First-principles data

According to r2SCAN on r2SCAN+rVV10 geometries, an O vacancy at the 180° domain boundary on the (100) plane in polar Pca2₁ HfO2 (with the tetragonal pattern kept and the polar layers in register, charge +1, defect at (0.25, 0.75, 0.25) of the non-polar parent's cell, 3-fold O site, one defect per 51 Å² of wall, wall moving with oxygen staying in its cation tetrahedron) (remark: not checked against measurements; depends on the cell's width) has a domain-wall motion barrier without the defect, for the same wall area of 0.321 eV.

At the PBEsol on r2SCAN+rVV10 geometries level, Al-doped Pca21 HfO2 (Al_Hf + V_O pair at a head-to-tail 90° DW, wall plane (011)) (a twin that exchanges b and c, by the operation (a,c,b), charge +1, defect at (0.5, 0, 0.5) and (0.25, -0.25, 0.75) of the non-polar parent's cell, 3-fold O site, one defect per 74 Å² of wall, wall moving with oxygen staying in its cation tetrahedron) (remark: not checked against measurements) shows a domain-wall motion barrier without the defect, for the same wall area of 0.079 eV.

According to r2SCAN+rVV10, Si in place of Hf at the 180° domain wall on (010) in polar orthorhombic (Pca21) Hf0.5Zr0.5O2 (with the tetragonal pattern reversed and the polar layers in register, which is locally Pbca, cations ordered in planes that alternate along c, at +1% biaxial strain across the polar axis, charge 0, defect at (0, 0, 0) of the non-polar parent's cell, one defect per 53 Å² of wall, wall moving with oxygen crossing the cation plane) (remark: not checked against measurements) has a domain-wall motion barrier without the defect, for the same wall area of 0.780 eV.

At the LDA on r2SCAN+rVV10 geometries level, Ba_Al substitutional defect at the 180° DW on (11-20) in wz-AlN (the armchair inversion boundary, charge -1, one defect per 107 Å² of wall, wall moving held flat) (remark: not checked against measurements) shows a domain-wall motion barrier without the defect, for the same wall area of 1.946 eV.

At the LDA on r2SCAN+rVV10 geometries level, Mg-doped 180° (010) domain wall (Mg on the Hf site) in the polar orthorhombic Pca2_1 phase of HfO2 (with the tetragonal pattern kept and the polar layers in register, charge -2, defect at (0, 0, 0) of the non-polar parent's cell, one defect per 53 Å² of wall, wall moving with oxygen staying in its cation tetrahedron) (remark: not checked against measurements; may be far too low, as this method favours a form midway through the step) shows a domain-wall motion barrier without the defect, for the same wall area of 0.191 eV.

According to PBEsol on r2SCAN+rVV10 geometries, wz-AlN with V_Al at the 180° DW on (21-30) (an IDB* with a kink every 2½ cells, whose step moves those kinks, charge -3, one defect per 123 Å² of wall) (remark: not checked against measurements) has a domain-wall motion barrier without the defect, for the same wall area of 1.397 eV.

At the HSE06 on r2SCAN+rVV10 geometries level, Mn_Al substitutional defect at the 180° DW on (11-20) in wz-AlN (the armchair inversion boundary, charge -1, one defect per 107 Å² of wall, wall moving held flat) (remark: not checked against measurements) shows a domain-wall motion barrier without the defect, for the same wall area of 2.017 eV.